[r2SCAN+rVV10 on r2SCAN geometries] amorphous HfO2 with 6.7 OH per nm², then modified (OH replaced by F: 5.0 per nm²), recoil ejection of HfF from the surface, kick along the outward normal to the group HfF as a whole with ligands that it shared with its neighbours, which has 5 Hf-O and 1 F-Hf bonds to the surface and whose Hf lies 4.36 Å below the highest atom, 1.19 nm² cell at 0 K (remark: not checked against measurements; a learned potential made the glass): ΔE for removal of neutral HfF to infinity (all atoms frozen) = 20.34 eV